Simulation summary

formula  symmetry  system  functional  remark  log10 of the vacancy-to-host-atom ratio at which half of the helium is trapped at 100 °C  log10 of the vacancy-to-host-atom ratio at which half of the helium is trapped at 400 °C  log10 of the vacancy-to-host-atom ratio at which half of the helium is trapped at 800 °C
tungsten disilicide (WSi2)  I4/mmm, no. 139  He at a vacancy trap on the W sublattice  PBEsol on rescaled r²SCAN geometries  not checked against measurements  -57.6  -32.1  -20.3
iridium monosilicide (IrSi)  Pnma, no. 62  He at a vacancy trap on the Si sublattice  RPBE on rescaled r²SCAN geometries  not checked against measurements  -25.7  -14.7  -9.7
titanium aluminide (TiAl)  P4/mmm, no. 123  He at a vacancy trap on the Al sublattice  r²SCAN+rVV10 on rescaled r²SCAN geometries  not checked against measurements; run without spin, though r2SCAN would give the crystal moments  -31.0  -17.7  -11.6